First-principles data

compound & space group & case & theory & remark & result \\
\hline
a-SiO2 & - & reaction Si-O + H2 → Si-H + H-O of one molecule with one Si-O bond, for one representative 1.63 Å Si–O bond, attacked Si coordinated by 4 O, leaving O by 2 Si, Si–O–Si angle 142° & r2SCAN+rVV10 & a learned potential made the glass & zero-point energy correction to the pre-reaction complex energy (relative to the free gas and the empty glass) 0.03 eV; ZPE correction to the TS energy (relative to the gas-phase molecule and the empty glass) 0.13 eV; zero-point energy correction to the reaction energy (relative to the free gas and the empty glass) 0.26 eV \\
amorphous InGaZnO4 & - & In atom (neighbours O at 2.11, 2.12, 2.16, 2.18, 2.30 and 2.41 Å; nearest metal Ga at 3.00 Å; 2.46 Å from the defect) at interstitial H (charge +1; as a hydroxyl; nearest metals Zn at 2.3 Å, Zn at 2.5 Å, In at 2.5 Å, In at 2.6 Å and In at 2.8 Å) & r2SCAN ΔSCF & not checked against measurements; a learned potential made the glass; without the cell's charged background, about 0.2 eV higher per unit of positive charge & In 3d chemical shift in binding energy, referenced to the average of all In sites in the defect-free film -0.20 eV \\
gaseous AlCl3(PH3) & - & name: trichloro(phosphine)aluminium & ωB97M-V//ωB97X-D3(BJ) & - & added-electron orbital character not attributable to occupied free-atom shells (geometry-optimized anion) 12 %; r_rms of the extra electron's orbital in the relaxed anion 2.3 angstrom \\
electron-attachment-induced cleavage of vapor-phase MoFCl4 into neutral MoCl4 and the atomic fluorine anion & - & - & r2SCAN-D4//ωB97X-D3(BJ) & not checked against measurements & thermochemical threshold at 0 K 0.29 eV \\
In-Ga-Zn oxide (amorphous, 2:2:1 metal atomic ratio) & - & Zn atom (bonded to 4 O at 1.88 to 2.06 Å), non-defective cell, melt-quench realization 7 & r2SCAN with semicore states & such values missed their lab check; a learned potential made the glass & ⁶⁷Zn NMR quadrupolar coupling parameter C_Q 23.8 MHz \\
Si & Fd-3m & interstitial Ar atom at a coherent twin interface on the (111) plane, in the q = 0 charge state & HSE06 on r2SCAN geometries (VASP) & not checked against measurements & defect–fault interaction energy at the energetically preferred fault site, negative if attractive -1.693 eV \\
CH3N(C)CH2C* → CH3N(C)CHC* + H* on Ni(111) & - & - & r2SCAN+rVV10//rev-vdW-DF2 & the same calculation in rev-vdW-DF2 missed its lab check & activation energy from the adsorbed reactant 0.89 eV \\
HfO2/SiO2 bilayer on (001) silicon & - & Si dangling bond (backed by two Si and one O) with added CH3 (charge 0; 0.2 Å into the amorphous SiO2 from the Si/SiO2 interface at the channel's upper face; nearest its centre are C at 0.2 Å, H at 1.1 Å and H at 1.2 Å) in a stack & PBEsol on HSE06 geometries & atoms' shifts narrowly missed their lab check; one small model of the interface & initial-state Si 2p binding energy shift due to the defect, for a single atom 1.7 Å from the defect centre -0.02 eV; defect-induced O 1s XPS binding energy shift in the initial-state approximation, averaged over 3 atoms located 3.0 Å from the center of the defect 0.03 eV; initial-state Si 2p binding energy shift due to the defect, for a single atom 3.0 Å from the defect centre -0.10 eV; initial-state O 1s binding energy shift due to the defect, for a single atom 3.1 Å from the defect centre -0.02 eV; initial-state Si 2p binding energy shift due to the defect, for a single atom 3.2 Å from the defect centre -0.07 eV; initial-state O 1s binding energy shift due to the defect, for a single atom 3.3 Å from the defect centre 0.04 eV \\
amorphous Si3N4 surface with 4.3 NH2 nm⁻² and 4.3 NH nm⁻² & - & reaction N-H* + Ti(NMe2)4 → N-Ti(NMe2)3* + HNMe2 (Ti(NMe2)4 = tetrakis(dimethylamido)titanium) at a full inhibitor layer of acetic acid (bound by AcOH + NH2* → C2H3O2* + NH3; 4.3 per nm²), less one molecule per cell,, A = 1.16 nm², P = 10 Pa & transition-state theory on optB88-vdW//r2SCAN+rVV10 & not checked against measurements; from a constrained structure, not a true saddle; its edge-sharing tetrahedra may be unusually reactive; one patch of a glass that a learned potential made; the slab has a lower form; with estimated vibrations & Arrhenius activation energy Ea with the adsorbed state as initial state, T = 250 °C 0.84 eV; log10 of the forward rate constant from the adsorbed state (s⁻¹) at 250 °C 2.7; log10(k_rev/s⁻¹) at 250 °C 10.9; log10 of the reactive uptake coefficient at 250 °C -6.8 \\
polar orthorhombic (Pca21) HfO2 & - & (101) film at -3% biaxial strain, uniform polarization reversal with the polar and spacer layers swapping roles & LDA & the same calculation in r2SCAN+rVV10 missed its lab check; real films switch at far lower fields & forward-switching intrinsic Ec, from the steepest gradient of the energy–polarization path 11.7 MV/cm; Ec (intrinsic, max. path slope, backward) 11.7 MV/cm \\
gas-phase ion-pair formation e⁻ + allyl → C2H3⁺ + CH2⁻ + e⁻ & - & parent molecule: allyl radical & ωB97M-V//ωB97X-D3(BJ) & not checked against measurements & thermochemical threshold at 0 K 13.14 eV \\
amorphous Al2O3 with 7.2 OH per nm² & - & full inhibitor layer of (dimethylamino)trimethylsilane (bound by SiMe3(NMe2) + H* → SiC3H9* + C2H7N), 1.11 nm² cell, 2.7 molecules per nm² & optB88-vdW//r2SCAN+rVV10 & r2SCAN+rVV10 missed its lab check on layers' densities and losses; one patch of a glass that a learned potential made; the slab has a lower form & total reaction energy of the layer divided by its number of molecules -1.12 eV; ΔE_rxn for re-adsorbing the most weakly bound molecule -1.18 eV \\
gaseous SiH3(CF3) & - & name: (trifluoromethyl)silane & ωB97M-V without VV10//ωB97X-D3(BJ) & not checked against measurements & average static electronic dipole polarizability 6.56 Å3 \\
In-Ga-Zn oxide (amorphous, 1:1:2 metal atomic ratio) & - & O atom (bonded to 1 In and 3 Zn at 1.97 to 2.11 Å), non-defective cell, melt-quench realization 3 & r²SCAN & such values missed their lab check; a learned potential made the glass & C_Q(¹⁷O) 3.19 MHz; asymmetry ηQ of the quadrupole coupling tensor 0.34 \\
amorphous In-Ga-Zn oxide (In:Ga:Zn = 1:2:1) & - & O atom (bonded to 3 Ga at 1.87 to 2.00 Å), defect-free, quenched sample 3 & r²SCAN & such values missed their lab check; a learned potential made the glass & C_Q(¹⁷O) 5.80 MHz; asymmetry ηQ of the quadrupole coupling tensor 0.15 \\
CH3C/θ-CuAl2(001), Al-terminated surface & - & surface cell area 1.46 nm² & r2SCAN+rVV10//rev-vdW-DF2 & not checked against measurements; the surface itself rearranges; lies above a mixture of thinner and denser layers in rev-vdW-DF2 & average formation energy per adsorbate at a coverage of 4.1 nm⁻², relative to gas-phase CH4 and H2 1.63 eV; average formation energy per adsorbate at a coverage of 6.2 nm⁻², relative to gas-phase CH4 and H2 1.77 eV \\
reaction RuCl2(CO)3* → RuCl(CO)3* + Cl* on Ru/Si-terminated CsCl-type RuSi(110) & - & - & harmonic transition-state theory on RPBE//rev-vdW-DF2 & - & log10 k_fwd (s⁻¹) at 200 °C 11.0; log10 k_fwd (s⁻¹) at 300 °C 11.4; log10 k_fwd (s⁻¹) at 400 °C 11.6; common logarithm of the rate constant of the back reaction in s⁻¹ per site, at 300 °C and unit coverages 8.9; log10 of the reactive uptake coefficient per gas-surface collision at T = 300 °C 0.0 \\
rhombohedral (R3m) InGaZnO4 in which 6.25% of the In is replaced by Sn ([Sn] = 7.7×10²⁰ cm⁻³) & - & layered Ga/Zn ordering, periodically repeated neutral impurities, r2SCAN lattice of the pure host crystal, spin-orbit coupling not included & TASK on r2SCAN geometries & the same calculation in HSE06 missed its lab check & ΔEBM (pristine host, rigid-band model, equal electron density) 0.922 eV; optical effective mass m*_opt from rigidly filling the undoped host's conduction band with as many electrons 0.402 mₑ; unscreened plasma energy Ep for an equal density of conduction electrons in the frozen band structure of the undoped crystal 1.62 eV \\
SiCl3N(C(CH3)(NCH3))(CH3)(a) fragmentation to SiCl2N(C(CH3)(NCH3))(CH3)(a) + Cl(a) on (011)-oriented IrSi with a terminating layer of Si (axes chosen so that b < a < c) & - & - & harmonic transition-state theory on optB88-vdW//rev-vdW-DF2 & the same calculation in rev-vdW-DF2 missed its lab check on barriers; a lower, chelated state may have been missed; DFT didn't follow the whole path & log10 k_fwd (s⁻¹) at 200 °C 8.5; log10 k_fwd (s⁻¹) at 300 °C 9.2; log10 k_fwd (s⁻¹) at 400 °C 9.7 \\
bare Ru(0001) & - & ordered monolayer of the thiol C11H25NS (R-SH → RS* + ½ H2, R = 11-aminoundecyl) & optB88-vdW on rev-vdW-DF2 geometries & this kind of calculation missed its lab check & SAM packing density with the lowest energy per adsorbate (3.97 vs 4.54 vs 5.29) 4.54 molecules/nm² \\
MgO & Fm-3m & Li on Mg's site, charge -1, no free-carrier scattering, 1e20 defects/cm³ & HSE06 (partly with r2SCAN force constants) + T-matrix and Boltzmann transport & the same calculation in r2SCAN missed its lab check on dopants that give free carriers; the defect's scattering is probably a little low & lattice thermal conductivity (T = 300 K, boundary mean free path Λb = 20 nm) 18.3 W m⁻¹ K⁻¹; lattice thermal conductivity (T = 300 K, boundary mean free path Λb = 100 nm) 30.0 W m⁻¹ K⁻¹; lattice thermal conductivity (T = 300 K, boundary mean free path Λb = 1000 nm) 41.1 W m⁻¹ K⁻¹ \\
germanium dangling bond with three germanium neighbors after fluorine addition, close to the interface of Al2O3 with Ge(001) & - & in the germanium, 0.3 Å away from interface 1 with Al2O3, top (001) face & r²SCAN & one site in one model; includes a wider rearrangement of the stack; the site was built around H, so may be tight; a lower structure may be missing; the passivant also bonds to other atoms; not checked against measurements & BE w.r.t. interstitial F at 7.1 Å into Ge (BE > 0 if bound, EF = E_VBM of Ge) 1.35 eV; BE vs. interstitial F at depth 7.1 Å in Ge (EF at Ge midgap, positive = bound) 1.35 eV; BE vs. interstitial F at depth 7.1 Å in Ge (EF at Ge CB edge, positive = bound) 1.35 eV \\
initially bare anatase TiO2(101), after replacing 7.8 O per nm² by S & - & 1.16 nm² surface cell & r2SCAN+rVV10 & - & mean net atomic charge (Bader) before modification, surface Ti that gains 2 added S neighbours 2.31 e; average Bader charge on surface Ti atoms with 2 added S, after surface modification 2.09 e; mean Ti–O back-bond length before modification, for back bonds that stay intact, surface Ti bonded to 2 of the added S 1.963 angstrom; mean Ti–O back-bond length after modification, intact back bonds of surface Ti bonded to 2 added S 1.933 angstrom \\
a free-standing (101) film of 4 cation layers cut from polar orthorhombic (Pca21) Hf0.5Zr0.5O2 & - & polar axis c, Hf and Zr in alternate planes, with 3 H2O taken up on each face and 1 × (H⁺ taken off on the positive face and H⁺ added on the negative face) per 37 Å² cell & r2SCAN+rVV10 & not checked against measurements & interlayer spacing between cation layers 1 and 2 (numbered from the positively polarized surface) 1.683 angstrom; interlayer spacing between cation layers 2 and 3 (numbered from the positively polarized surface) 1.880 angstrom; interlayer spacing between cation layers 3 and 4 (numbered from the positively polarized surface) 1.788 angstrom \\